compound  symmetry  functional  total magnetic moment per atom [Bohr magnetons per atom]
rhombohedral YbSiBr6  R-3  r²SCAN+rVV10  0.00